When AlGa4In2P7 (Imm2, No. 44) is calculated with PBE0, the theoretical smallest direct gap is 2.786 eV.
When BeCo2Ge (Fm-3m, No. 225) is calculated with SCAN, the density of states within about 0.2 eV of the Fermi level is 0.423 states/eV per atom and the mean Fermi velocity is 2.925 10⁵ m/s.
We ran AM05 on AlAs4Ga6P3 (R3m, No. 160) (+1.5% uniaxial strain along [11-20]) and found that its mean electron mass is 0.18 m_e.
We ran GGA-PBE on Bi2CoPd3Sn2 (Cmc2_1, No. 36) and found that its energy of formation is -0.20 eV/atom.